DFT results

Task: estimate the r2SCAN+rVV10 result for zinc blende AlN with Sr on 4.17% of the cation sites and Si on 4.17% of the cation sites (stress-free, one quasi-random Al44Sr2Si2N48 cell) (remark: not checked against measurements).
Answer: a-axis lattice constant 4.403 Å

Q: What does LDA give for layered hexagonal GaN co-doped with 25 cat% Zn and 8.33 cat% Mo, held flat (relaxed lattice parameters and positions (zero stress), one Ga32Zn12Mo4N48 SQS, no configurational averaging) (remark: not checked against measurements)?
A: The a-axis lattice constant is 3.306 Å and the c-axis lattice constant is 4.694 Å.

Task: estimate the r2SCAN result for polar orthorhombic (Pca21) HfO2 with Ca on 3.12% of the cation sites and Ta on 6.25% of the cation sites (stress-free, one quasi-random Hf29Ta2CaO64 cell) (remark: not checked against measurements).
Answer: a-axis lattice constant 5.250 Å, b-axis lattice constant 5.029 Å and c-axis lattice constant 5.062 Å

Q: What does r2SCAN+rVV10 give for rock salt AlN with Ca on 2.08% of the cation sites and O on 2.08% of the anion sites (stress-free, one quasi-random Al47CaN47O cell) (remark: not checked against measurements)?
A: The a-axis lattice constant is 4.054 Å.

Task: estimate the r2SCAN result for In/Gd co-doped rocksalt AlN with 8.33% In and 8.33% Gd on the cation sites (relaxed lattice parameters and positions (zero stress), one Al40In4Gd4N48 SQS, no configurational averaging) (remark: not checked against measurements).
Answer: a-axis lattice constant 4.215 Å

Task: estimate the PBEsol result for layered hexagonal Zn0.67Mg0.33O doped with 8.33 cat% Ca, held flat (relaxed lattice parameters and positions (zero stress), one Zn28Mg16Ca4O48 SQS, no configurational averaging) (remark: not checked against measurements).
Answer: a-axis lattice constant 3.490 Å and c-axis lattice constant 4.385 Å

Task: estimate the HSE06 result for polar orthorhombic Hf0.75Zr0.25O2 (space group 29) with a cation-site Ti fraction of 6.25% (relaxed lattice parameters and positions (zero stress), one Hf23Zr7Ti2O64 SQS, no configurational averaging) (remark: not checked against measurements).
Answer: a-axis lattice constant 5.253 Å, b-axis lattice constant 5.020 Å and c-axis lattice constant 5.054 Å

Task: estimate the LDA result for ZrO2:(Ca,Mo) in the polar Pca2₁ phase, on 6.25% and 6.25% of cation sites respectively (relaxed lattice parameters and positions (zero stress), one Zr28Ca2Mo2O64 SQS, no configurational averaging) (remark: not checked against measurements).
Answer: a-axis lattice constant 5.211 Å, b-axis lattice constant 5.020 Å and c-axis lattice constant 5.040 Å

Task: estimate the HSE06 result for wurtzite GaN with 8.33% Be and 8.33% Hf on the cation sublattice (relaxed lattice parameters and positions (zero stress), one Ga40Be4Hf4N48 SQS, no configurational averaging) (remark: not checked against measurements).
Answer: a-axis lattice constant 3.194 Å and c-axis lattice constant 5.149 Å

Task: estimate the LDA result for perovskite BaTiO3 with K substituting for 2 Ba and 1 missing O per 8 formula units (stress-free monoclinic Cm phase, most stable ordering found, pseudocubic frame with a ≤ b ≤ c) (remark: not checked against measurements).
Answer: a-axis lattice constant 3.916 Å, b-axis length 3.916 Å, c lattice parameter 3.980 Å, V_cell/Z 61.03 Å3, average bond angle at the anions bridging octahedra 171.3 ° and largest absolute difference between a cell angle and 90° 0.1 °

Task: estimate the r2SCAN result for polar orthorhombic (Pca21) ZrO2 with Y on 6.25% of the cation sites and Cl on 3.12% of the anion sites (relaxed lattice parameters and positions (zero stress), one Zr30Y2O62Cl2 SQS, no configurational averaging) (remark: not checked against measurements).
Answer: a-axis lattice constant 5.330 Å, b-axis lattice constant 5.125 Å and c-axis lattice constant 5.140 Å

Task: estimate the r2SCAN+rVV10 result for a perovskite cell of 8 BaTiO3 units with 1 of its barium atoms replaced by cadmium (stress-free, space group Cm, pseudocubic axes a ≤ b ≤ c) (remark: not checked against measurements; functionals give different space groups).
Answer: a-axis lattice constant 3.950 Å, b-axis length 3.950 Å, c lattice parameter 4.076 Å, V_cell/Z 63.58 Å3, average bond angle at the anions bridging octahedra 171.9 ° and largest absolute difference between a cell angle and 90° 0.2 °

Q: What does r2SCAN+rVV10 give for layered hexagonal (held flat) ZnS with Mg on 16.7% of the cation sites (stress-free, one quasi-random Zn40Mg8S48 cell) (remark: not checked against measurements)?
A: The a-axis lattice constant is 3.997 Å and the c-axis lattice constant is 5.695 Å.

Task: estimate the PBEsol result for layered hexagonal ZnO doped with 8.33 cat% Ca, held flat (epitaxially strained to the (0001) plane of the wurtzite phase at +1% biaxial strain, single Zn44Ca4O48 SQS) (remark: not checked against measurements).
Answer: a-axis lattice constant 3.305 Å and c-axis lattice constant 4.827 Å

Q: What does LDA give for zinc blende GaN with Sr on 12.5% of the cation sites and Sn on 12.5% of the cation sites (stress-free, one quasi-random Ga36Sr6Sn6N48 cell) (remark: not checked against measurements)?
A: The a-axis lattice constant is 4.632 Å.

Q: What does LDA give for Zn0.67Mg0.33O, layered hexagonal, buckling suppressed by constraint, La dopant on 8.33% and compensating V_cation on 4.17% of cation sites (relaxed lattice parameters and positions (zero stress), one Zn26Mg16La4O48 SQS, no configurational averaging) (remark: not checked against measurements)?
A: The a-axis lattice constant is 3.478 Å and the c-axis lattice constant is 4.339 Å.